{"formula": "(101) surface of α-cristobalite SiO2 with a single-silanol density of 4.9 nm⁻²", "case": "surface O atom (bonded to Si, and to Ru of the adsorbate; accepting an H bond from O; 0.4 Å below the adsorbate-free surface's top heavy atom) beside the adsorbed product of the step O-Ru(C5H5)* + N2H4 → O-Ru(NHNH2)* + CpH (earlier: RuCp2 binds at O-H and loses Cp as CpH), adsorbed at an areal density of 0.61/nm²", "xc": "PBEsol ΔSCF on r2SCAN+rVV10 geometries", "remark": "its lab check passed, but had no case like this; the product may have lower forms", "core-level O 1s binding energy (from the vacuum level of the adsorbate-free surface, calibrated to one measured line) [eV]": 536.13, "core-level O 1s binding-energy shift (relative to the substrate's own line) [eV]": -1.81}
{"formula": "hydrogen-passivated Si(100)-2×1 surface with a single H on every dimer atom", "case": "O atom (in C5H6F3O2; bonded to C, and to Si of the surface; accepting an H bond from O) of reacted trifluoroacetylacetone (enol) (turned into C5H6F3O2 (with H from the slab, on Si)), adsorbed at an areal density of 0.85/nm²", "xc": "HSE06 ΔSCF on r2SCAN+rVV10 geometries", "remark": "its lab check passed, but had no case like this; other products may be lower", "core-level O 1s binding energy (from the vacuum level of the adsorbate-free surface, calibrated to one measured line) [eV]": 536.82}
{"formula": "orthorhombic Hf0.5Zr0.5O2 capacitor with TiN(111) electrodes and an excess of 5.6 oxygen atoms per nm²", "case": "O atom (bonded to 3 Ti at 2.09 to 2.40 Å and 2 Zr at 2.21 to 2.28 Å; 1.4 Å outside the electrode's outer plane that the polarization points away from) in a stack", "xc": "PBEsol ΔSCF on r2SCAN geometries", "remark": "atoms' shifts narrowly missed their lab check; one small model of the interface; the oxide has a head-to-head domain wall; the oxide's binding energies are probably too high", "core-level O 1s binding energy (from the Fermi level, calibrated to one measured line) [eV]": 531.35}
{"formula": "Ir(111) slab with a p(2×2) array of O adatoms in threefold fcc positions (¼ monolayer)", "case": "O atom (bonded to O, and to 2 Ir of the surface) of intact adsorbed O3, adsorbed at an areal density of 0.98/nm²", "xc": "RPBE ΔSCF on r2SCAN+rVV10 geometries", "remark": "at best metastable, as a reacted form is lower", "core-level O 1s binding energy (from the Fermi level, calibrated to one measured line) [eV]": 531.73}
{"formula": "amorphous HfO2 sandwiched between TiN(001) electrodes with 5.2 additional O atoms/nm²", "case": "O atom (bonded to 1 Si at 1.66 Å and 2 Hf at 2.09 to 2.17 Å; bonded to the added Si; 3.9 Å into the amorphous HfO2 from the electrode's outer plane) at Si on Hf's site (3.1 Å into the amorphous HfO2 from the electrode's outer plane) in a stack", "xc": "r2SCAN ΔSCF", "remark": "atoms' shifts narrowly missed their lab check; one small model of the interface; the stack has a lower, rebuilt form; the oxide's binding energies are probably too high", "core-level O 1s binding energy (from the Fermi level, calibrated to one measured line) [eV]": 530.37}
{"formula": "amorphous SiO2 sandwiched between TaN(001) electrodes with 4.0 additional O atoms/nm²", "case": "mean line of the regular O atoms 3 to 5.5 Å from the metal in the amorphous SiO2 in a stack", "xc": "PBEsol ΔSCF on r2SCAN geometries", "remark": "one small model of the interface; the oxide's binding energies are probably too high", "core-level O 1s binding energy (from the Fermi level, calibrated to one measured line) [eV]": 532.52}
{"formula": "bare a-InGaZnO4 surface", "case": "surface O atom (bonded to 2 Ga, and to Cl of the adsorbate; 0.3 Å below the adsorbate-free surface's top heavy atom) beside intact adsorbed Cl2, adsorbed at an areal density of 0.86/nm²", "xc": "HSE06 ΔSCF on r2SCAN+rVV10 geometries", "remark": "its lab check passed, but had no case like this; one small patch, and a learned potential made the glass; partly dissociated, with a bond stretched by over 18%; at best metastable, as a reacted form is lower", "core-level O 1s binding energy (from the vacuum level of the adsorbate-free surface, calibrated to one measured line) [eV]": 537.20, "core-level O 1s binding-energy shift (relative to the substrate's own line) [eV]": 1.15}
{"formula": "bare monoclinic-phase HfO2 (-111) substrate", "case": "O atom (bonded to H and C, and to Hf of the surface) of intact adsorbed HCOOH, adsorbed at an areal density of 0.76/nm²", "xc": "PBEsol ΔSCF on r2SCAN+rVV10 geometries", "remark": "its lab check passed, but had no case like this; at best metastable, as a reacted form is lower", "core-level O 1s binding energy (from the vacuum level of the adsorbate-free surface, calibrated to one measured line) [eV]": 538.27, "core-level O 1s binding-energy shift (relative to the substrate's own line) [eV]": 2.61}
{"formula": "bare monoclinic-phase ZrO2 (-111) substrate", "case": "surface O atom (bonded to 2 Zr, and to Hf of the adsorbate; 0.1 Å below the adsorbate-free surface's top heavy atom; one of 2 alike) beside the adsorbed product of the step HfCl3* → HfCl2* + Cl* (earlier: HfCl4 dissociates at its bond to Cl), adsorbed at an areal density of 0.75/nm²", "xc": "PBEsol ΔSCF on r2SCAN+rVV10 geometries", "remark": "its lab check passed, but had no case like this; the product may have lower forms", "core-level O 1s binding energy (from the vacuum level of the adsorbate-free surface, calibrated to one measured line) [eV]": 535.50, "core-level O 1s binding-energy shift (relative to the substrate's own line) [eV]": 0.16}
{"formula": "gaseous acetic acid (AcOH)", "case": "O atom (bonded to C), isolated molecule", "xc": "RPBE ΔSCF on r2SCAN+rVV10 geometries", "core-level O 1s binding energy (from the vacuum level, calibrated to one measured line) [eV]": 538.09, "core-level O 1s binding-energy shift (relative to O bonded to 2 H in gaseous H2O) [eV]": -1.81}
{"formula": "Ru(0001) with a quarter monolayer of atomic oxygen adsorbed at hcp hollows in a (2×2) arrangement", "case": "O atom (bonded to H and S; donating an H bond to O) of intact adsorbed MeSO3H, adsorbed at an areal density of 0.99/nm²", "xc": "PBEsol ΔSCF on r2SCAN+rVV10 geometries", "remark": "its lab check passed, but had no case like this; at best metastable, as a reacted form is lower", "core-level O 1s binding energy (from the Fermi level, calibrated to one measured line) [eV]": 532.98}
{"formula": "hydroxylated wurtzite ZnO(0001) with a bridging OH density of 5.6 × 10¹⁴ cm⁻²", "case": "surface O atom (bonded to 3 Zn, and to Zn of the adsorbate; level with the adsorbate-free surface's top heavy atom) beside the adsorbed product of the step O-H* + ZnEt2 → O-ZnEt* + C2H6, adsorbed at an areal density of 0.92/nm²", "xc": "PBEsol ΔSCF on r2SCAN+rVV10 geometries", "remark": "its lab check passed, but had no case like this; the slab has an unscreened polarization field; the slab's own field lowers the top's lines by roughly 0.2 eV against the substrate's; the product may have lower forms", "core-level O 1s binding energy (from the vacuum level of the adsorbate-free surface, calibrated to one measured line) [eV]": 532.84, "core-level O 1s binding-energy shift (relative to the substrate's own line) [eV]": -0.69}